Calculated properties

Sc6SnAs2Te3 (space group C2/m) | r2SCAN meta-GGA | interband ε2 (3 eV): 10 | interband ε2 (5 eV): 8.7
Mg2Ir2Zn3 (space group C2/m) | r2SCAN meta-GGA | nearest neighbours (Ir–Zn): 2.53 Å | nearest neighbours (Mg–Ir): 2.64 Å
LiBaSbCl6 (space group P312) | r2SCAN+rVV10 | nearest neighbours (Li–Cl): 2.57 Å | nearest neighbours (Sb–Cl): 2.66 Å | nearest neighbours (Ba–Cl): 3.07 Å
Mn4OF6 (space group P42/nmc) | r2SCAN+U | energy of formation: -2.77 eV per atom